{"formula": "c-BN", "case": "F_N, charge state +2, free-carrier scattering neglected, defect concentration 1 × 10²⁰ cm⁻³, T = 300 K, RTA", "xc": "r2SCAN + T-matrix and Boltzmann transport", "remark": "this method missed its lab check on dopants that give free carriers; the defect's scattering is probably a little low", "phonon frequency (below which 50% of the heat is carried) [THz]": 9.6, "phonon mean free path (below which 50% of the heat is carried) [nm]": 190}
{"formula": "4H-CSi", "sg": "P63mc", "case": "Fe_Si, 4H stacking, hexagonal Si position, Q = -1, 5 unpaired electrons per defect, N_def = 1·10²⁰ cm⁻³, RTA solution at 300 K without free-carrier scattering", "xc": "r2SCAN + T-matrix and Boltzmann transport", "remark": "this method missed its lab check on dopants that give free carriers; the defect's scattering is probably a little low; leaves out scattering by the defect's spin or reorientation", "phonon frequency (below which 50% of the heat is carried) [THz]": 3.1, "phonon mean free path (below which 50% of the heat is carried) [nm]": 1300}